Computed values

Formula, Space group, Functional, Result
HfRh3, Pm-3m, r²SCAN, Hf RMS displacement per axis at 298 K 0.062 Å; Rh RMS displacement per axis at 298 K 0.060 Å
L12 ScPt3, Pm-3m, r²SCAN, Sc RMS displacement per axis at 298 K 0.067 Å; Pt RMS displacement per axis at 298 K 0.061 Å
Ba2GeO4, No. 62, r²SCAN, Ba RMS displacement per axis at 298 K 0.115 Å; Ge RMS displacement per axis at 298 K 0.087 Å; O RMS displacement per axis at 298 K 0.116 Å
VGaInF6, No. 149, r²SCAN+U, In RMS displacement per axis at 298 K 0.177 Å; Ga RMS displacement per axis at 298 K 0.121 Å; V RMS displacement per axis at 298 K 0.122 Å; F RMS displacement per axis at 298 K 0.151 Å
Bi2AgS3Cl, No. 11, r²SCAN, Ag RMS displacement per axis at 298 K 0.182 Å; Bi RMS displacement per axis at 298 K 0.128 Å; S RMS displacement per axis at 298 K 0.116 Å; Cl RMS displacement per axis at 298 K 0.134 Å
RhTi2, No. 139, r²SCAN, Ti RMS displacement per axis at 298 K 0.062 Å; Rh RMS displacement per axis at 298 K 0.064 Å
HfCu2Ca2S5, No. 12, r²SCAN, Ca RMS displacement per axis at 298 K 0.121 Å; Cu RMS displacement per axis at 298 K 0.115 Å; Hf RMS displacement per axis at 298 K 0.088 Å; S RMS displacement per axis at 298 K 0.092 Å
BaSi2As2, No. 105, r²SCAN+rVV10, Ba RMS displacement per axis at 298 K 0.109 Å; Si RMS displacement per axis at 298 K 0.085 Å; As RMS displacement per axis at 298 K 0.090 Å
trirutile TiLi2F6, -, r²SCAN, Li RMS displacement per axis at 298 K 0.128 Å; Ti RMS displacement per axis at 298 K 0.081 Å; F RMS displacement per axis at 298 K 0.110 Å
CoMnSb, No. 225, r²SCAN, Mn RMS displacement per axis at 298 K 0.086 Å; Co RMS displacement per axis at 298 K 0.068 Å; Sb RMS displacement per axis at 298 K 0.070 Å
Sr2(SeO4)F2, C2/c, r²SCAN, Sr RMS displacement per axis at 298 K 0.100 Å; Se RMS displacement per axis at 298 K 0.091 Å; O RMS displacement per axis at 298 K 0.121 Å; F RMS displacement per axis at 298 K 0.113 Å
AlGeSe, No. 166, r²SCAN+rVV10, Al RMS displacement per axis at 298 K 0.108 Å; Ge RMS displacement per axis at 298 K 0.108 Å; Se RMS displacement per axis at 298 K 0.108 Å